Computed values

Formula  Symmetry  System  Theory  Remark  Result
hexagonal hafnium diboride  P6/mmm  W impurity, element-rich limits at μi = μi(pure element) or where a vacancy formation energy reaches zero, other compounds neglected  r2SCAN  this method missed its lab check; may not be converged with the cell's size; this route is in doubt  equilibrium activation energy for diffusion by the Hf vacancy mechanism, relative to its most stable site (Hf-rich limit) 10.99 eV; activation energy for Hf-vacancy-mediated diffusion at equilibrium under B-rich conditions, referenced to the most stable site 7.78 eV
cubic hafnium monocarbide  Fm-3m  Ga impurity, element-rich limits at μi = μi(pure element) or where a vacancy formation energy reaches zero, other compounds neglected  PBEsol on r²SCAN geometries  the same calculation in r2SCAN missed its lab check; this route is in doubt  equilibrium activation energy for diffusion by the Hf vacancy mechanism, relative to its most stable site (Hf-rich limit) 13.46 eV; activation energy for Hf-vacancy-mediated diffusion at equilibrium under C-rich conditions, referenced to the most stable site 9.81 eV